Computed values

Within r²SCAN with HSE06 band edges, boron replacing oxygen in rutile germania in P42/mnm (in the growth that favours it most, with chemical potentials relative to the elements of -2.26 eV for B and -2.73 eV for O) (remark: an unsure finite-size correction; not checked against measurements) is found to have a formation energy at the VBM for charge state +5 of -6.14 eV, a formation energy at the VBM for charge state +4 of -4.35 eV and an energy of defect formation with the Fermi level at the gap centre of 3.16 eV.
Within r²SCAN with HSE06 band edges, a silicon interstitial in corundum-type gallium(III) oxide (in the growth that favours it most, with chemical potentials relative to the elements of -2.39 eV for Si) (remark: a lower state may be missing; not checked against measurements) is found to have a formation energy at the VBM for charge state +2 of -1.33 eV.
Te on As's site in zinc-blende InAs in F-43m (in the growth that favours it most, with chemical potentials relative to the elements of -0.88 eV for Te and -0.72 eV for As) was studied in r²SCAN+rVV10 with HSE06 band edges + a hydrogenic model with r²SCAN's band mass (remark: not checked against measurements), where its formation energy at the VBM for charge state 0 equals -0.05 eV.
Within r²SCAN with HSE06 band edges, palladium replacing aluminum in wurtzite aluminum nitride in P63mc (in the growth that favours it most, with chemical potentials relative to the elements of -0.13 eV for Pd and -2.23 eV for Al) (remark: the defect may not keep this charge in a larger cell; an unsure finite-size correction; not checked against measurements) is found to have a formation energy at the VBM for charge state +3 of 3.50 eV.
Within r²SCAN with HSE06 band edges, Ru on B's site in cubic BAs in F-43m (in the growth that favours it most, with chemical potentials relative to the elements of -1.35 eV for Ru and -0.24 eV for B) (remark: not checked against measurements) is found to have a formation energy at the VBM for charge state +1 of 2.95 eV, a formation energy at the VBM for charge state 0 of 3.95 eV, a formation energy at the VBM for charge state -1 of 5.51 eV, a formation energy at the VBM for charge state -2 of 8.05 eV and an energy of defect formation with the Fermi level at the gap centre of 3.86 eV.
Within r²SCAN+rVV10 with HSE06 band edges, Ti on In's site in zinc-blende InP in F-43m (in the growth that favours it most, with chemical potentials relative to the elements of -2.6 eV for Ti and -0.62 eV for In) (remark: not checked against measurements) is found to have a formation energy at the VBM for charge state +1 of 1.00 eV, a formation energy at the VBM for charge state 0 of 1.88 eV, a formation energy at the VBM for charge state -1 of 3.38 eV and an energy of defect formation with the Fermi level at the gap centre of 1.71 eV.
Nickel replacing boron in boron nitride in F-43m (in the growth that favours it most, with chemical potentials relative to the elements of 0 eV for Ni and -1.6 eV for B) was studied in r²SCAN with HSE06 band edges (remark: a lower state may be missing; not converged with the cell's size; the defect may not keep this charge in a larger cell; an unsure finite-size correction; not checked against measurements), where its formation energy at the VBM for charge state +3 equals 5.10 eV.
C on W's site in 2H-WSe2 in P63/mmc (in the growth that favours it most, with chemical potentials relative to the elements of 0 eV for C and -1.83 eV for W) was studied in r²SCAN+rVV10 with HSE06 band edges (remark: not checked against measurements), where its formation energy at the VBM for charge state +1 equals 5.21 eV, its formation energy at the VBM for charge state 0 equals 5.30 eV, its formation energy at the VBM for charge state -1 equals 6.00 eV, its formation energy at the VBM for charge state -2 equals 7.08 eV, its formation energy at the VBM for charge state -3 equals 8.85 eV and its energy of defect formation with the Fermi level at the gap centre equals 5.25 eV.
Within r²SCAN with HSE06 band edges + a hydrogenic model with r²SCAN's band mass, interstitial Na in diamond-cubic Ge in Fd-3m (in the growth that favours it most, with chemical potentials relative to the elements of -0.42 eV for Na) (remark: an unsure finite-size correction; a lower state may be missing; not checked against measurements) is found to have a formation energy at the VBM for charge state 0 of 1.84 eV.
Within r²SCAN+rVV10 with HSE06 band edges, a nickel interstitial in 3R-molybdenum disulphide (in the growth that favours it most, with chemical potentials relative to the elements of 0 eV for Ni) (remark: a lower state may be missing; not checked against measurements) is found to have a formation energy at the VBM for charge state +1 of 0.21 eV, a formation energy at the VBM for charge state 0 of 0.38 eV and an energy of defect formation with the Fermi level at the gap centre of 0.38 eV.
Within r²SCAN with HSE06 band edges, a chromium interstitial in zinc-blende gallium(III) arsenide (in the growth that favours it most, with chemical potentials relative to the elements of -0.07 eV for Cr) (remark: a lower state may be missing; the defect may not keep this charge in a larger cell; an unsure finite-size correction; not checked against measurements) is found to have a formation energy at the VBM for charge state +3 of 1.97 eV.
Within r²SCAN with HSE06 band edges, a silicon interstitial in rutile (titania) (in the growth that favours it most, with chemical potentials relative to the elements of -1.65 eV for Si) (remark: a lower state may be missing; not checked against measurements) is found to have a formation energy at the VBM for charge state +4 of -10.87 eV and an energy of defect formation with the Fermi level at the gap centre of -4.12 eV.
Within r²SCAN with HSE06 band edges, fluorine replacing arsenic in zinc-blende aluminum arsenide (in the growth that favours it most, with chemical potentials relative to the elements of -5.17 eV for F and -1.25 eV for As) (remark: not checked against measurements) is found to have a formation energy at the VBM for charge state +2 of 1.14 eV, a formation energy at the VBM for charge state +1 of 2.05 eV, a formation energy at the VBM for charge state 0 of 2.87 eV, a formation energy at the VBM for charge state -1 of 4.96 eV, a formation energy at the VBM for charge state -2 of 7.16 eV and an energy of defect formation with the Fermi level at the gap centre of 2.87 eV.
Carbon replacing germanium in zinc-blende Ge0.5Si0.5 (in the growth that favours it most, with chemical potentials relative to the elements of -0.59 eV for C and 0 eV for Ge) was studied in r²SCAN with HSE06 band edges (remark: not checked against measurements), where its formation energy at the VBM for charge state 0 equals 2.34 eV, its formation energy at the VBM for charge state -2 equals 5.16 eV and its energy of defect formation with the Fermi level at the gap centre equals 2.34 eV.
Scandium replacing zinc in indium gallium zinc oxide in R3m (in the growth that favours it most, with chemical potentials relative to the elements of -5.05 eV for Sc and -0.21 eV for Zn) was studied in r²SCAN with HSE06 band edges + a hydrogenic model with r²SCAN's band mass (remark: not checked against measurements), where its formation energy at the VBM for charge state 0 equals 0.35 eV.
Within r²SCAN with HSE06 band edges + a hydrogenic model with r²SCAN's band mass, boron replacing silicon in 4H-silicon carbide in P63mc (on the 2b site with 4 C neighbours at a mean 1.89 Å, in the growth that favours it most, with chemical potentials relative to the elements of -0.16 eV for B and -0.59 eV for Si) (remark: not checked against measurements) is found to have a formation energy at the VBM for charge state 0 of 2.79 eV.